First-principles data

Calculations on Sn2Cu2Ca (space group No. 12) with LDA yield a bulk modulus of 75 GPa.

With SevenNet-l3i5 (machine-learned potential), we obtain for Ga2CaS3Se (space group No. 1) a bulk modulus of 25 GPa.

With PBEsol, we obtain for HfSrSb (space group No. 139) a bulk modulus of 47 GPa.

Calculations on LiMgLaPd2 (space group I-4m2) with HSE06 yield a bulk modulus of 62 GPa.

Calculations on Ti2HfO (space group No. 65) with PET-OMAD-S (machine-learned potential) yield a bulk modulus of 137 GPa.

Calculations on In3AlAs2Sb2 (space group P3m1) with MACE-MPA-0+D3(BJ) (machine-learned potential) yield a bulk modulus of 49 GPa.

With PET-OMat-S (machine-learned potential), we obtain for Ni2CuCa2 (space group No. 71) a bulk modulus of 65 GPa.

With HSE06, we obtain for Mg2CdZnO4 (space group I-42m) a bulk modulus of 124 GPa.

With HSE06, we obtain for Hf3Ru2Pt (space group P4/mmm) a bulk modulus of 200 GPa.

With PBEsol, we obtain for ZrAgIn2 (space group P4/mmm) a bulk modulus of 101 GPa.

With PBEsol, we obtain for AlInSc2N4 (space group No. 6) a bulk modulus of 142 GPa.

With PET-OMat-S (machine-learned potential), we obtain for ZnCd3HgTe5 (space group No. 160) a bulk modulus of 35 GPa.

With PBEsol, we obtain for MoVP2 (space group No. 44) a bulk modulus of 217 GPa.

Calculations on ZrPSe (space group No. 71) with PET-OMat-S (machine-learned potential) yield a bulk modulus of 100 GPa.

With SevenNet-l3i5 (machine-learned potential), we obtain for VTa2Ge6 (space group No. 21) a bulk modulus of 125 GPa.

With SevenNet-0 (machine-learned potential), we obtain for NiLaAs (space group No. 109) a bulk modulus of 98 GPa.